An O atom (bonded to 2 In and 1 Ga; 2.37 Å from the defect) at interstitial H (charge -1; as H on metal; nearest metals Ga at 1.6 Å, Ga at 2.3 Å, In at 2.5 Å, Ga at 3.0 Å and Ga at 3.2 Å) in amorphous InGaZnO4 cooled from the melt at 270 K/ps was studied in r²SCAN (remark: such values missed their lab check; a learned potential made the glass; usually not the lowest form at this charge), where its ¹⁷O C_Q equals 4.95 MHz and its η_Q equals 0.76.